DFT results

[r2SCAN] amorphous In-Zn oxide (In:Zn = 2:1), O atom (bonded to 2 In and 2 Zn; 2.64 Å from the defect) at an O vacancy holding one H (charge +1; as H on metal; the missing O was bonded to 3 In; nearest metals In at 2.0 Å, In at 2.3 Å, In at 2.4 Å, In at 3.1 Å and In at 3.2 Å) (remark: not checked against measurements; a learned potential made the glass; the structure isn't a minimum in HSE06; without the cell's charged background, about 0.2 eV higher per unit of positive charge; with the core hole its sign may differ): ΔE_B(O 1s, initial state) with respect to the pristine-film O average = 0.06 eV, initial-state O 1s core-level shift (CLS) from the same atom's binding energy in the pristine structure = 0.20 eV
[r²SCAN+rVV10] bare Rh(111), band of the rock of CH3 bonded to C (mixed with the twist of CH2 bonded to C and Zn; twist of CH2 bonded to C and Rh; the highest in wavenumber of 4 such; 2 modes per cell) at the reacting site after the step ZnEt2 → ZnEt* + Et*, 1.0 nm² cell (remark: such values missed their lab check in r2SCAN+rVV10; the product may have lower forms): intensity-weighted harmonic frequency ΣI_iω_i/ΣI_i = 1223 cm^-1, vibrational wavenumber in the harmonic approximation with hydrogen exchanged for deuterium = 965 cm^-1
[ωB97M-V/SMD//B3LYP-D4] SiH₂(OH)–SbH₂ cluster model of Sb-doped silicon with its Si–Sb bond cleaved by NH₂O⁻ in aqueous solution, 3 additional explicit water molecules, 1 M etchant, associative mechanism (remark: this method missed its lab check): electronic part (gas phase) of the Gibbs activation barrier at 25 °C = 9.2 kJ/mol, solvation contribution to the Gibbs free energy of activation (implicit solvent, 25 °C) = 16.6 kJ/mol, ΔZPVE term in ΔG‡ (25 °C) = 1.5 kJ/mol, thermal enthalpy contribution to ΔG‡ at 25 °C = -5.6 kJ/mol, entropic contribution (−TΔS‡) to the Gibbs free energy of activation at 25 °C = 13.7 kJ/mol
[TASK] interstitial H near the interface of Al2O3 on cation-terminated In0.5Ga0.5As(001), 0.1 Å into the amorphous Al2O3 from interface 1, the upper cation-terminated (001) face of In0.5Ga0.5As against Al2O3, bonded to 1 O at charge +1, bonded to 1 O at charge -1 (remark: one site in one model; one charge is only metastable; the H stays a proton, with its electrons on the stack's own atoms; the same calculation in HSE06 missed its lab check): thermodynamic charge transition level ε(+1/0) referenced to the In₀.₅Ga₀.₅As valence band maximum = 1.11 eV, thermodynamic charge transition level ε(+1/-1) referenced to the In₀.₅Ga₀.₅As valence band maximum = 0.97 eV, thermodynamic charge transition level ε(0/-1) referenced to the In₀.₅Ga₀.₅As valence band maximum = 0.84 eV
[PBEsol on HSE06 geometries] diamond-cubic Ge, substitutional cadmium impurity (Cd_Ge), at the measured lattice, charge -1, spin 1/2, about Cs symmetry, nucleus: Cd with 4 Ge at 2.51 to 2.58 Å, part of the defect, 2.58 Å from the atom with the most spin (remark: probably depends on the cell's size; sensitive to the k-mesh): integrated spin magnetization in the atom's Voronoi volume = 0.058 electrons
[r²SCAN+rVV10] RuCp2 adsorbed on bare 4H-SiC(11-20), undissociated, 0.93 molecules/nm² (remark: this method missed its lab check; partly dissociated, with a bond stretched by over 18%): binding energy to the surface (negative if bound) = -3.18 eV
[HSE06 ΔSCF on r²SCAN+rVV10 geometries] hydroxylated anatase TiO2(001), with 4.7 terminal OH per nm², surface O atom (bonded to Ti, and to Si of the adsorbate; accepting an H bond from O; 0.1 Å above the adsorbate-free surface's top heavy atom) beside the adsorbed product of the step O-H* + SiH(NMe2)3 → O-SiH(NMe2)2* + HNMe2, coverage 0.78 per nm² (remark: its lab check passed, but had no case like this; the real surface's full reconstruction is left out; the product may have lower forms): O 1s BE (vs. E_vac of the adsorbate-free surface, one-point calibration to experiment) = 536.64 eV, ΔE_B(O 1s) relative to the substrate line = 0.89 eV
[r²SCAN + Kubo-Greenwood on PBEsol geometries] Ru [P63/mmc], randomly placed Ir atoms on Ru sites, 6.2 per 100 lattice sites, atoms at rest, averaged over directions (remark: the extrapolation to zero broadening is over 20% unsure; may be somewhat high, as the method gives the perfect crystal a resistivity too; spin-orbit coupling, which is left out, would probably raise it): ρ_res = 0.86 micro-ohm cm, ρ_res/c (c = defect concentration) = 0.14 μΩ cm per % of sites